DFT results

Compound & Symmetry & Case & Theory & Density of states within about 0.4 eV of the Fermi level [states/eV per atom] \\
\hline
AuAg3 & I4/mmm & Hg substituting for Au, 1 in 8 & GGA-PBEsol & 0.268 \\
Al12 Fe1 Mn1 & #38 & - & DFT-LDA & 0.310 \\